Calculations on a two-dimensional crystal of GeCrTe3 (both in-plane lattice constants changed by +3.2%) with PBE yield a magnetization M of 0.60 μB per atom.